DFT results

PET-OMAD-S (machine-learned potential) predicts that tetragonal AgLiCl2 [P4/mmm] has a heat of formation of -1.12 eV per atom.